Computed values

An O atom (bonded to 1 In and 2 Ga; 3.05 Å from the defect) at an O vacancy holding one H (charge +1; as H on metal; the missing O was bonded to 2 Ga and 1 Zn; nearest metals Ga at 1.7 Å, Zn at 1.8 Å, Ga at 2.8 Å, Zn at 3.4 Å and Ga at 3.7 Å) in low-density amorphous structure of InGaZnO₄ at 5.24 grams per cubic centimetre was studied in DFT-r2SCAN (remark: not checked against measurements; a learned potential made the glass; the structure isn't a minimum in HSE06; includes a lasting rearrangement of the glass; without the cell's charged background, about 0.2 eV higher per unit of positive charge; with the core hole its sign may differ), where its initial-state O 1s binding energy relative to the average for oxygen in the defect-free film equals 0.24 eV and its initial-state ΔBE(O 1s) vs. the same atom without the defect equals 0.07 eV.